DFT results

Task: estimate the r²SCAN+rVV10 result for amorphous Al70Si22Ti8 oxide (remark: a learned potential made the glass; this method failed its lab check; its conductivities tend to be low).
Answer: Allen-Feldman thermal conductivity at 300 K 1.28 W/(m K) and thermal diffusivity at 300 K 0.551 mm²/s

Task: estimate the r²SCAN+rVV10 result for amorphous B11C49H40 (density 1.410 g/cm³) (remark: a learned potential made the glass; this method failed its lab check; its conductivities tend to be low).
Answer: Allen-Feldman thermal conductivity at 300 K 0.696 W/(m K) and thermal diffusivity at 300 K 0.431 mm²/s

Task: estimate the r²SCAN+rVV10 result for amorphous Si66H34 at 2.218 g/cm³ (remark: a learned potential made the glass; this method failed its lab check; its conductivities tend to be low).
Answer: Allen-Feldman thermal conductivity at 300 K 0.581 W/(m K) and thermal diffusivity at 300 K 0.310 mm²/s

Q: What does r²SCAN+rVV10 give for amorphous Si0.63La0.37O1.1N0.47 (remark: a learned potential made the glass; this method failed its lab check; its conductivities tend to be low)?
A: The Allen-Feldman thermal conductivity at 300 K is 0.672 W/(m K) and the thermal diffusivity at 300 K is 0.339 mm²/s.

Task: estimate the r²SCAN+rVV10 result for amorphous Si75H20C5 at 2.280 g/cm³ (remark: a learned potential made the glass; the alloy has partly unmixed; this method failed its lab check; its conductivities tend to be low).
Answer: Allen-Feldman thermal conductivity at 300 K 0.631 W/(m K) and thermal diffusivity at 300 K 0.351 mm²/s

Task: estimate the r²SCAN+rVV10 result for amorphous Sn55In39W6 oxide (remark: a learned potential made the glass; this method failed its lab check; its conductivities tend to be low).
Answer: Allen-Feldman thermal conductivity at 300 K 0.748 W/(m K) and thermal diffusivity at 300 K 0.312 mm²/s

Q: What does r²SCAN+rVV10 give for amorphous Se55Sb27As18 (remark: a learned potential made the glass; this method failed its lab check; its conductivities tend to be low)?
A: The Allen-Feldman thermal conductivity at 300 K is 0.161 W/(m K) and the thermal diffusivity at 300 K is 0.120 mm²/s.

Q: What does r²SCAN+rVV10 give for amorphous ZrO2-doped HfO2 (11 mol% ZrO2) (remark: a learned potential made the glass; this method failed its lab check; its conductivities tend to be low)?
A: The Allen-Feldman thermal conductivity at 300 K is 0.873 W/(m K) and the thermal diffusivity at 300 K is 0.342 mm²/s.

Q: What does r²SCAN+rVV10 give for amorphous Se65Ge25As10 (remark: a learned potential made the glass; this method failed its lab check; its conductivities tend to be low)?
A: The Allen-Feldman thermal conductivity at 300 K is 0.144 W/(m K) and the thermal diffusivity at 300 K is 0.113 mm²/s.

Task: estimate the r²SCAN+rVV10 result for amorphous ZnO–In2O3–SiO2 (62.3 mol% ZnO, 19.8 mol% In2O3, 18 mol% SiO2) (remark: a learned potential made the glass; this method failed its lab check; its conductivities tend to be low).
Answer: Allen-Feldman thermal conductivity at 300 K 0.707 W/(m K) and thermal diffusivity at 300 K 0.280 mm²/s

Task: estimate the r²SCAN+rVV10 result for amorphous In2O3–GeO2–ZrO2 (53.8 mol% In2O3, 36.9 mol% GeO2, 9.2 mol% ZrO2) (remark: a learned potential made the glass; this method failed its lab check; its conductivities tend to be low).
Answer: Allen-Feldman thermal conductivity at 300 K 0.737 W/(m K) and thermal diffusivity at 300 K 0.303 mm²/s

Q: What does r²SCAN+rVV10 give for amorphous La2O3–HfO2–ZrO2 (47.1 mol% La2O3, 44.1 mol% HfO2, 8.8 mol% ZrO2) (remark: a learned potential made the glass; this method failed its lab check; its conductivities tend to be low)?
A: The Allen-Feldman thermal conductivity at 300 K is 0.762 W/(m K) and the thermal diffusivity at 300 K is 0.340 mm²/s.

Task: estimate the r²SCAN+rVV10 result for amorphous In2O3–SiO2–WO3 (35.1 mol% In2O3, 37.8 mol% SiO2, 27 mol% WO3) (remark: a learned potential made the glass; this method failed its lab check; its conductivities tend to be low).
Answer: Allen-Feldman thermal conductivity at 300 K 0.573 W/(m K) and thermal diffusivity at 300 K 0.265 mm²/s

Q: What does r²SCAN+rVV10 give for amorphous Al2O3-MgO (molar ratio 63.9:36.1) (remark: a learned potential made the glass; this method failed its lab check; its conductivities tend to be low)?
A: The Allen-Feldman thermal conductivity at 300 K is 1.51 W/(m K) and the thermal diffusivity at 300 K is 0.611 mm²/s.

Task: estimate the r²SCAN+rVV10 result for amorphous Se40Te35Ge15P10 (remark: a learned potential made the glass; this method failed its lab check; its conductivities tend to be low).
Answer: Allen-Feldman thermal conductivity at 300 K 0.123 W/(m K) and thermal diffusivity at 300 K 0.101 mm²/s

Task: estimate the r²SCAN+rVV10 result for amorphous (TeO2)0.7(B2O3)0.3 (remark: a learned potential made the glass; this method failed its lab check; its conductivities tend to be low).
Answer: Allen-Feldman thermal conductivity at 300 K 0.481 W/(m K) and thermal diffusivity at 300 K 0.240 mm²/s

Q: What does r²SCAN+rVV10 give for amorphous Hf0.46Al0.44La0.05Si0.05O1.63N0.09 (remark: a learned potential made the glass; this method failed its lab check; its conductivities tend to be low)?
A: The Allen-Feldman thermal conductivity at 300 K is 0.848 W/(m K) and the thermal diffusivity at 300 K is 0.346 mm²/s.

Q: What does r²SCAN+rVV10 give for amorphous Se43Ge37In20 (remark: a learned potential made the glass; this method failed its lab check; its conductivities tend to be low)?
A: The Allen-Feldman thermal conductivity at 300 K is 0.225 W/(m K) and the thermal diffusivity at 300 K is 0.149 mm²/s.

Task: estimate the r²SCAN+rVV10 result for amorphous LaScO3 (remark: a learned potential made the glass; this method failed its lab check; its conductivities tend to be low).
Answer: Allen-Feldman thermal conductivity at 300 K 0.843 W/(m K) and thermal diffusivity at 300 K 0.365 mm²/s

Task: estimate the r²SCAN+rVV10 result for amorphous WO3-doped In2O3 (18.2 mol% WO3) (remark: a learned potential made the glass; this method failed its lab check; its conductivities tend to be low).
Answer: Allen-Feldman thermal conductivity at 300 K 0.745 W/(m K) and thermal diffusivity at 300 K 0.304 mm²/s

Q: What does r²SCAN+rVV10 give for amorphous La2O3–PbO (33.3 mol% La2O3, 66.7 mol% PbO) (remark: a learned potential made the glass; the cells have voids; this method failed its lab check; its conductivities tend to be low)?
A: The Allen-Feldman thermal conductivity at 300 K is 0.459 W/(m K) and the thermal diffusivity at 300 K is 0.253 mm²/s.

Q: What does r²SCAN+rVV10 give for amorphous B2O3–GeO2–ZrO2–SiO2 (19 mol% B2O3, 27.4 mol% GeO2, 27.4 mol% ZrO2, 26.2 mol% SiO2) (remark: a learned potential made the glass; this method failed its lab check; its conductivities tend to be low)?
A: The Allen-Feldman thermal conductivity at 300 K is 0.600 W/(m K) and the thermal diffusivity at 300 K is 0.310 mm²/s.

Q: What does r²SCAN+rVV10 give for amorphous Ta2O5–Nb2O5–GeO2 (49.1 mol% Ta2O5, 26.3 mol% Nb2O5, 24.6 mol% GeO2) (remark: a learned potential made the glass; this method failed its lab check; its conductivities tend to be low)?
A: The Allen-Feldman thermal conductivity at 300 K is 0.707 W/(m K) and the thermal diffusivity at 300 K is 0.331 mm²/s.

Q: What does r²SCAN+rVV10 give for amorphous SnO2–Ga2O3–ZnO–SiO2 (39.5 mol% SnO2, 16.3 mol% Ga2O3, 30.2 mol% ZnO, 14 mol% SiO2) (remark: a learned potential made the glass; this method failed its lab check; its conductivities tend to be low)?
A: The Allen-Feldman thermal conductivity at 300 K is 0.756 W/(m K) and the thermal diffusivity at 300 K is 0.307 mm²/s.